Simulation summary

compound & system & theory & remark & calculated band gap (at the transition state) [eV] \\
\hline
Pca2_1 Hf$_{0.5}$Zr$_{0.5}$O$_{2}$:(Al,Gd) with 3.12% Al and 3.12% Gd on the cation sublattice and 1.56% charge-compensating V_O on the O sublattice & stress-free, one quasi-random Hf15Zr15AlGdO63 cell, uniform polarization reversal with the polar and spacer layers swapping roles & HSE06 on r²SCAN+rVV10 geometries & the band's highest image may be no saddle; another path to the same state is lower; 4f levels left out & 5.43 \\